Calculations on Hf4NiSn (space group P4/mcc) with r²SCAN yield a volume per atom of 20.1 A^3/atom. With DD-PBE0, we obtain for monoclinic Sc<sub>3</sub>Cd<sub>2</sub>InO<sub>8</sub> (space group Cm, no. 8) a calculated widest band gap in the vicinity of the Fermi level of 3.767 eV and a calculated energy gap between occupied and unoccupied states of 3.767 eV. With PBEsol, we obtain for the (100) surface plane of triclinic MnIr<sub>2</sub>Ni<sub>6</sub> (space group P-1, no. 2) (8.6 Å thick film) (remark: not the ground state) a magnetic moment per atom of 0.75 μ_B/atom. With TASK, we obtain for a (11-20) surface slab of KCuTe (thickness: approx. 11 Å, indexing: ordered cell) an electron affinity of 1.23 eV. Calculations on cubic V<sub>2</sub>Pd (space group Fd-3m, no. 227) with LDA (remark: doubtful: the average over energy may be far from the value at the Fermi level itself, and can even change the other way) yield a near-Fermi-level density of states (DOS, window half-width ≈ 0.4 eV) of 0.970 states/eV per atom. Calculations on hexagonal TaNiSi (space group P-62m, no. 189) with r²SCAN yield a near-Fermi-level density of states (DOS, window half-width ≈ 0.4 eV) of 0.636 states/eV per atom. Calculations on Sc3Sn (space group Pm-3m) with PBEsol yield an incompressibility of 70 GPa. Calculations on Li substituting for Sn in 4H-SnS2 (space group P63mc) (1 in 8) with HSE06 (remark: doubtful: it includes the strain energy of another functional's geometry) yield a substitutional energy of 3.31 eV. With HSE12s, we obtain for Ge substituting for Sb in a sheet of BiSbSeTe2 (1 in 7) (remark: doubtful) an E<sub>vac</sub> − E<sub>VBM</sub> of 5.55 eV. With PBEsol, we obtain for the Ag<sub>Pd</sub> defect in rhombohedral Sc<sub>4</sub>PdNi<sub>3</sub> (space group R-3m, no. 166) (1 out of 4) a substitutional energy of 1.32 eV. With GAM, we obtain for K substituting for Sr in Sr2SnO4 (space group P42/ncm) (1 in 8) a total magnetic moment per cell of 1 Bohr magnetons and a largest atomic spin magnetic moment of 0.153 Bohr magnetons. With r²SCAN, we obtain for orthorhombic HfTi<sub>3</sub>Ni<sub>2</sub>Si<sub>4</sub> (space group Amm2, no. 38) a calculated bandgap energy of 0.00 eV. With r²SCAN, we obtain for RaI3Br (space group P1) (remark: doubtful: the cell and its end members may not have kept one structure) a ΔE<sub>mix</sub> vs. P-1 RaI<sub>4</sub> and P-1 RaBr<sub>4</sub> of -21.94 meV atom⁻¹. With r²SCAN, we obtain for the (100) surface plane of tetragonal LaIr<sub>2</sub>GeP (space group P4/nmm, no. 129) (6.2 Å thick film) a surface energy of 1.22 J/m². With HSE06, we obtain for the Zn<sub>Li</sub> defect in tetragonal LiCuAl<sub>2</sub>Se<sub>4</sub> (space group I-4, no. 82) (1 out of 8) (remark: doubtful) a substitutional energy of 3.05 eV. With HISS, we obtain for an isolated sheet of monoclinic In<sub>2</sub>Ga<sub>4</sub>Te<sub>5</sub>Se (space group Cm, no. 8) (2-layer) (remark: doubtful) an electron affinity of 3.41 eV. With revTPSS, we obtain for Ca2Rh3As (space group R-3m) a near-Fermi-level density of states (DOS, window half-width ≈ 0.4 eV) of 0.555 states/eV per atom. With PBEsol, we obtain for orthorhombic SnPbGe<sub>4</sub>Si<sub>10</sub> (space group Amm2, no. 38) a ΔH<sub>f</sub> of 0.11 eV atom⁻¹. Calculations on the V<sub>Zn</sub><sup>×</sup> defect (site 3 of 3) in tetragonal Sr<sub>2</sub>Zn<sub>4</sub>GaSn<sub>3</sub> (space group P-4m2, no. 115) (30-atom cell, μ<sub>i</sub> = μ<sub>i</sub>(pure element)) with HSE06 (remark: doubtful: it includes the strain energy of another functional's geometry) yield a formation enthalpy of 0.58 eV. Calculations on the Cd<sub>Ru</sub> defect in TiSi2-type RuAl<sub>2</sub> (1 out of 8) with vdW-DF-cx (remark: doubtful: it includes the strain energy of another functional's geometry) yield a substitutional energy of 4.07 eV. Calculations on the (11-20) surface plane of trigonal GaBNP (space group P3m1, no. 156) (7.9 Å thick film) with r²SCAN yield an electron affinity of 3.81 eV. Calculations on the (110) surface of FeCo5Ga4 (space group P4/mmm) (8.0 Å film) with PBEsol yield a surface energy of 1.89 J/m². With PBEsol, we obtain for tetragonal Mg<sub>5</sub>STe<sub>4</sub> (space group I-4m2, no. 119) an incompressibility of 39 GPa. With MACE-MPA-0 (machine-learned potential), we obtain for the Hf<sub>Ta</sub> defect in tetragonal Ta<sub>2</sub>Nb<sub>2</sub>Ru (space group I4/mmm, no. 139) (1 out of 10) a substitutional energy of -0.26 eV. With MACE-MPA-0 (machine-learned potential), we obtain for the Rh<sub>Co</sub> defect in tetragonal Y<sub>2</sub>RuCo (space group P4/mmm, no. 123) (1 out of 8) a substitutional energy of -1.57 eV. With r²SCAN, we obtain for the (110) surface plane of tetragonal Fe<sub>3</sub>Co<sub>2</sub>Pd (space group P4/mmm, no. 123) (7.7 Å thick film) a work function of 4.75 eV. With r2SCAN+SOC, we obtain for the Hf<sub>Zr</sub><sup>×</sup> defect (next to 4 C and 2 N) in tetragonal HfZrCN (space group I-4m2, no. 119) (cell size N<sub>atoms</sub> = 32) a near-Fermi-level density of states (DOS, window half-width ≈ 0.4 eV) of 0.228 states/eV per atom. With r²SCAN, we obtain for a (10-10) surface slab of Ca<sub>3</sub>RhIn<sub>3</sub>Ge<sub>2</sub> (thickness: approx. 13 Å, indexing: ordered cell) a work function of 3.12 eV. Calculations on a (10-10) film of Rb2NaRhBr6 (about 13 Å thick (on the ordered crystal's own axes), with K for the outermost Rb) with MGGAC yield an electron affinity of 3.72 eV. Calculations on Hf4CoZn (space group P4/mmm) with PBEsol+DMFT yield a largest paramagnetic-state d-shell local moment at long times of 0.476 Bohr magnetons, an instantaneous d-shell moment (maximum over sites) of 1.491 Bohr magnetons and a quasiparticle mass enhancement factor m*/m<sub>b</sub> of 1.418. With r2SCAN+D3(BJ), we obtain for an isolated sheet of rhombohedral Hf<sub>2</sub>PSe<sub>2</sub> (space group R-3m, no. 166) (2-layer) a cleaving energy of 0.44 J/m². With WC, we obtain for the V<sub>H</sub><sup>×</sup> defect in perovskite LiNiH<sub>3</sub> (cell size N<sub>atoms</sub> = 40) (remark: doubtful) a near-Fermi-level density of states (DOS, window half-width ≈ 0.4 eV) of 0.169 states/eV per atom.